Computed values

ordered MoSe0.5S1.5, two-dimensional structure, -0.8% biaxial strain in its plane by HSE03 (remark: doubtful) => ionization energy 5.8 eV
ordered HfSnTe0.5S1.5Se2, two-dimensional structure by GGA-PBE => ionization energy 5.9 eV